crystal & symmetry & method & remark & result \\
\hline
ScGa3O6 & P-6m2 & SCAN+rVV10 & - & average electron effective mass 0.26 m_0 \\
CaYNi2As2 & P-3m1 & vdW-DF-C09 & - & density of states N(E) averaged over approximately EF ± 0.2 eV 0.473 states/eV per atom \\
AgGeBi & P3m1 & PET-OMat-S (machine-learned potential) & - & min. optical phonon freq. at Γ (imag. as negative) 38.53 cm⁻¹ \\
chalcopyrite AgFeSe2 & I-42d & LDA & - & volume 21.5 Å³/atom \\
ZnSiO3 (zinc metasilicate) & P-1 & HSE & doubtful & direction-averaged hole mass mh (harmonic mean) 2.324 m_0 \\
ordered Rb0.5K0.5Se0.5S0.5 & P3m1 & GGA-PBEsol & - & min. optical phonon freq. at Γ (imag. as negative) 79.02 cm⁻¹; direction-averaged optical dielectric constant 3.512; κl,avg (300 K) 0.783 W/m·K; κL perpendicular to c at 300 K 0.878 W/m·K; c-axis κ_lat at 300 K 0.594 W/m·K; Tr(κL)/3 at 300 K with zero isotopic mass variance 0.786 W/m·K \\
Ba3Sc2O6 & I4/mmm & evGW@r²SCAN & - & calculated minimum direct band gap 3.655 eV \\
SnInBiSe & P3m1 & rev-vdW-DF2 & - & second-order elastic constant C44 15.46 GPa; Poisson's ratio from the Hill-averaged bulk and shear moduli 0.286 \\